Calculated properties

At the PET-MAD-S 1.6 (machine-learned potential) level, MoW2O9 (space group Cmmm) (remark: doubtful: the cell and its end members may not have kept one structure) shows an enthalpy of mixing ΔH_mix from the P6/mmm end members WO3 and MoO3 of 4.993 meV/atom.